Simulation summary

[DFT-HSE06] Zn₄IrCu in I4/mmm, No. 139: frequency of the lowest Γ-point optical mode (negative values denote imaginary frequencies) = 44.57 cm-1
[DFT-PBEsol] YRhH6 in R-3m: heat of formation = -0.46 eV/atom
[PET-OMAD-S (machine-learned potential)] alpha-BeO, -1.5% uniaxial strain along [0001]: lattice thermal conductivity (κxx + κyy + κzz)/3 at 300 K = 342.6 W m-1 K-1, basal-plane (⊥ c) lattice thermal conductivity at T = 300 K = 340.2 W m-1 K-1, lattice thermal conductivity parallel to c (300 K) = 347.3 W m-1 K-1, average κL at 300 K (isotopically pure) = 349.1 W m-1 K-1 [experiment: unstrained BeO (P63mc): thermal conductivity 270 W/(m K) (substrate ceramic); unstrained BeO (alpha, P63mc): thermal conductivity 2.72 W/(cm K) (300 K); unstrained BeO (bromellite, P63mc): thermal conductivity 370 W/(m K) (in the basal plane)]
[DFT-r2SCAN] InAlBP₃ in P3m1, No. 156: calculated density = 3.539 g/cc, average nearest-neighbor distance = 2.214 angstrom, cell length a = 3.750 angstrom, cell parameter along the c axis = 9.462 angstrom, avg. 1NN shell distance (P site) = 2.325 angstrom